Simulation summary

Fe₆Co₂PtNi [P4mm, no. 99] by GGA-PBEsol => E_form -0.02 eV/atom
AuSb [P2₁/m, no. 11] by GGA-PBEsol => E_form -0.05 eV/atom
MgCdHg4Zn2Te8 [Cm] by SG4 (remark: doubtful: it includes the strain energy of another functional's geometry) => E_form -0.25 eV/atom
MgCd₃ZnS₃Se₂ [P1, no. 1], P1 atomic arrangement with 47% mixed pairs by r2SCAN+SOC (remark: doubtful: it includes the strain energy of another functional's geometry) => E_form -0.97 eV/atom